{"compound": "PbSnSe4O12", "space_group": "P-1, no. 2", "method": "HSE06", "remark": "doubtful: it includes the strain energy of another functional's geometry", "energy of mixing from SnSe2O6 and PbSe2O6 in the P21/c structure [meV/atom]": -2.052}